Calculated properties

crystal; symmetry; system; measured; method; remark; result
hexagonal SrPdAs; P63/mmc; -; -; DFT (r2SCAN); -; mean density of states in a window of roughly ±0.2 eV centred on EF 0.640 states/eV per atom
(0 1 0)-oriented monoclinic InGaAsSb surface; Cm; film 4.3 angstroms in thickness; -; DFT (PBEsol); -; E_vac − E_VBM 5.0 eV
tetragonal Zr4NiCu; P4/mcc; Cu_{Zr}⁰, 24-atom simulation cell, with respect to the elemental phases; -; r²SCAN+SOC; doubtful: it includes the strain energy of another functional's geometry; E_form 0.7 eV
AgGaTe2; I-42d; Hg substituting for Ga, 1 in 8; undoped AgGaTe2 (chalcopyrite, I-42d): band gap 1.32 eV (300 K); DFT (PBEsol); -; "calculated largest Eg near the Fermi energy 0.227 eV; calculated energy gap between occupied and unoccupied states 0.000 eV"
chalcopyrite copper aluminium disulphide; -; Ti_{Cu}, site fraction 1/8; -; SevenNet-l3i5 (machine-learned potential); -; substitution energy 0.1 eV
monoclinic HfSn3S2Se6; Pm; Te_{S} (next to 3 Sn), site fraction 1/8; -; DFT-LDA; doubtful: it includes the strain energy of another functional's geometry; substitution energy 0.7 eV
Mg3Pt2PdGa3; P31m; neutral Ga vacancy, 27-atom cell, from the pure elements; -; DFT (PBEsol); -; E_form 1.5 eV
(11-20)-oriented rhombohedral CuInSn surface; R-3m; film 8.9 angstroms in thickness; -; DFT (r2SCAN); -; specific surface energy 0.6 J/m²
orthorhombic WMoRuNi; Pmmm; Ni_{W}⁰, 32-atom simulation cell, with respect to the elemental phases; -; DFT (r2SCAN); -; E_form 0.5 eV
tetragonal PtNi5Al6; P4/mmm; V_{Al}⁰ (site 3 of 3), supercell of 48 atoms; -; DFT (PBEsol); -; mean density of states in a window of roughly ±0.4 eV centred on EF 0.447 states/eV per atom
(0 1 0)-oriented orthorhombic Ti3TaW4 surface; Cmm2; film 9.0 angstroms in thickness; -; hybrid DFT (HSE06); -; mean density of states in a window of roughly ±0.2 eV centred on EF 0.916 states/eV per atom
(11-20)-oriented trigonal Mg3Pd4Al2 surface; P-3m1; film 8.7 angstroms in thickness; -; DFT (r2SCAN); -; "average nearest-neighbor distance 2.593 Å; slab thickness between the outermost nuclei 7.240 Å; minimum interatomic distance 2.519 Å"